crystal, space group, case, method, remark, result, measured
zinc blende SiGe, -, -, DFT-PBE, -, computed band gap 0.57 eV, "Si0.5Ge0.5 (alloy, amorphous): optical gap = 1.45 eV (film, hydrogenated a-Si,Ge:H, about 50 at.% Ge, glow discharge, Tauc plot)"
ZrNb3, Cmmm, "(100) surface, 11.5 Å film", ADP (force field), -, surface energy 1.43 J/m2, -
Ag₄Al₃GaO₈, R3̄m, -, LAK, doubtful: it includes the strain energy of another functional's geometry, energy of mixing from AgGaO2 and AgAlO2 in the R-3m structure 5.886 meV/atom, -
wurtzite ZnTe (101̄0) surface, P6₃mc, d_slab = 7.4 Å, PBE0@PBE, -, ionization energy 6.05 eV, ZnTe (F-43m): ionisation energy = 5.79 eV
Ta2PdS6, C2/m, -, DFT (LDA), -, density of states within about 0.4 eV of the Fermi level 0.151 states/eV per atom, -
Re₃Co, P6₃/mmc, -, r2SCAN+rVV10, -, density of states within about 0.2 eV of the Fermi level 0.873 states/eV per atom, -
Ge₃Si₇, Cm, "Ga_Si (site 6 of 7), substitution level 1/21", DFT-PBE, doubtful, substitution energy 0.45 eV, -
YBr, P3̄m1, "2D sheet, 2L", rVV10, -, cleavage energy 0.30 J/m2, -
HfZr₃O₈, P4̄2m, "Hf_Zr× (site 2 of 2), supercell size: 24 atoms", HSE06@PBE, -, computed widest gap near the Fermi level 6.223 eV; computed gap between filled and empty levels 6.223 eV, -
FeB-type TiSi (0 0 1) surface, -, d_slab = 12.5 Å, DFT-PBE, -, density of states within about 0.2 eV of the Fermi level 0.804 states/eV per atom, -
Ru₂Ni, P3̄m1, -, MACE-MPA-0 (machine-learned potential), -, lowest optical phonon at the zone centre (negative if imaginary) 101.5 cm⁻¹, -
Cr₂TiS₄ (0 0 1) surface, C2/m, d_slab = 10.6 Å, r2SCAN+rVV10, -, net magnetic moment 0.85 μB/atom, -
ZrWSi, P6̄2m, -, MACE-MPA-0 (machine-learned potential), -, formation energy -0.60 eV/atom, -
Ni₄AuCuSn₂, R3̄m, -, MACE-MPA-0 (machine-learned potential), -, formation energy -0.12 eV/atom, -
Al5P3As2, Imm2, -, DFT (r2SCAN), -, computed smallest direct gap 1.848 eV, -
Al4Se3S, P3m1, "neutral Se-on-S antisite, 32-atom cell", r2SCAN+D3(BJ), -, computed widest gap near the Fermi level 1.459 eV; computed gap between filled and empty levels 1.459 eV, -
NiAs-type PtSn, -, "Sn_Pt×, Sn-rich limit, 32-atom supercell", MS2, doubtful: it includes the strain energy of another functional's geometry, formation energy 0.35 eV, -
HfZrO₄, -, "(010)-oriented film, film thickness ca. 7 Å, Miller indices {100} referred to the underlying tetragonal lattice", hybrid DFT (HSE06), -, electron affinity 1.73 eV, -
TaVP2, Imm2, "(010) surface, 6.6 Å film", DFT-PBE, -, surface energy 2.61 J/m2, -
GaAl₄P₅ (1 0 0) surface, Imm2, d_slab = 7.7 Å, DFT-PBEsol, -, electron affinity 4.39 eV, -
Cd₃S₂Se (0 1 0) surface, Imm2, d_slab = 12.6 Å, DFT (LDA), -, electron affinity 4.88 eV, -
Bi4PO4Cl, C2/m, -, MACE-MPA-0+D3(BJ) (machine-learned potential), -, formation energy -1.10 eV/atom, -
Ba₂Ag₂CS (112̄0) surface, P6̄m2, d_slab = 8.5 Å, DFT-PBEsol, -, mean distance to the nearest neighbour 2.490 Å; distance between the film's outermost nuclei 8.182 Å; shortest distance between two atoms 2.021 Å, -
GaAlAsP, Pm, -, DFT-PBEsol, -, lattice constant a 6.450 Å; lattice constant b 11.77 Å; lattice constant c 6.785 Å, -